Calculated properties

formula & system & theory & remark & result \\
\hline
amorphous Zr2Al2O7 & reaction Al-O + HCl → Al-Cl + H-O of one molecule with one Al-O bond, at one 1.81 Å bond picked as typical, with the attacked Al bonded to 5 O, and the leaving O to 1 Al and 2 Zr at angles of 101° and 125° to the bond & r²SCAN on r²SCAN+rVV10 geometries & the same calculation in r2SCAN+rVV10 missed its lab check on reaction energies; a learned potential made the glass; other bonds change too; the search is unsure in glasses with a metal; the molecule falls apart with no barrier; the attacked bond doesn't fully break & reaction energy relative to the gas-phase molecule and the pristine glass (negative = exothermic) 2.00 eV \\
HfAl₂O₅ with an amorphous structure & reaction Hf-O + HCl → Hf-Cl + H-O of one molecule with one Hf-O bond, a single bond of length 2.3 Å selected for low TS energy, target Hf bound to 7 O, departing O bound to 2 Al plus 1 Hf at 99° and 128° from the bond & r²SCAN on r²SCAN+rVV10 geometries & the same calculation in r2SCAN+rVV10 missed its lab check on reaction energies; a learned potential made the glass; other bonds change too; the search is unsure in glasses with a metal; the molecule falls apart with no barrier; the attacked bond doesn't fully break; includes a lasting rearrangement of the glass & reaction energy relative to the gas-phase molecule and the pristine glass (negative = exothermic) 0.00 eV \\
CH₃CH₂I* → C₂H₅* + I* on Ir(111) at a MeCp precoverage of 1.9 nm⁻² & supercell area of 1.61 nm² & r²SCAN+rVV10//rev-vdW-DF2 & not checked against measurements & surface reaction energy ΔE, each adsorbate in its own cell -1.40 eV \\
Pd(111) with 1.0 Br per nm² on its terrace & etch step *Pd + *Br → PdBr(g) (the Pd is an adatom, and takes Br from the terrace), 1.05 nm² cell & rev-vdW-DF2//r²SCAN+rVV10 & not checked against measurements; its electronic state is in doubt; the open-shell product is less sure & ΔE_rxn (to separated products) 3.33 eV; ΔE_des of the gaseous product 3.31 eV \\
amorphous Ga2O3 & reaction Ga-O + HF → Ga-F + H-O of one molecule with one Ga-O bond, at one 2.01 Å bond picked as typical, with the attacked Ga bonded to 6 O, and the leaving O to 3 Ga at angles of 107° and 131° to the bond & rev-vdW-DF2 on r²SCAN+rVV10 geometries & the same calculation in r2SCAN+rVV10 missed its lab check on reaction energies; a learned potential made the glass; other bonds change too; the search is unsure in glasses with a metal; the molecule falls apart with no barrier; the attacked bond doesn't fully break & reaction energy relative to the gas-phase molecule and the pristine glass (negative = exothermic) -0.09 eV \\
In₂O₃ with an amorphous structure & reaction In-O + H2 → In-H + H-O of one molecule with one In-O bond, one typical site: 2.24 Å bond, attacked In with 6 O neighbors, leaving O with 4 In neighbors, angles to the bond 97°, 99° and 111° & rev-vdW-DF2 on r²SCAN+rVV10 geometries & the same calculation in r2SCAN+rVV10 missed its lab check on reaction energies; a learned potential made the glass; other bonds change too; the search is unsure in glasses with a metal; reducing the cations instead may be far more favourable & reaction energy relative to the gas-phase molecule and the pristine glass (negative = exothermic) 0.85 eV \\
hydrogen-terminated diamond(100) (2×1), a single H on every dimer atom & etch step (*C)2(*CH)CH + I(g) → (*C)2(*CH)C• + HI(g) (I• taking H), 1.01 nm² supercell & HSE06-D3(BJ)//r²SCAN+rVV10 with a CCSD(T) cluster correction & not checked against measurements; without the halogen atom's spin-orbit coupling & net reaction energy including product desorption, relative to the separated reactants 1.40 eV \\
acac(ads) → CH₃CCHC(CH₃)O(ads) + O(ads) on Al-terminated NiAl(100) & acac: acetylacetonate & RPBE//rev-vdW-DF2 & not checked against measurements & surface reaction energy ΔE, each adsorbate in its own cell -1.25 eV \\